Calculated properties

ordered Cu₇Ge₀.₅Si₀.₅ in Amm2 by r²SCAN -> germanium electric field gradient (Vzz) 3.50 ×10²¹ V/m², EFG asymmetry parameter η at the Ge site 0.39, absolute value of the nuclear quadrupole coupling constant of germanium 16.6 MHz, highest NQR transition frequency for Ge 2.73 MHz, silicon electric field gradient (Vzz) 1.98 ×10²¹ V/m², EFG asymmetry parameter η at the Si site 0.36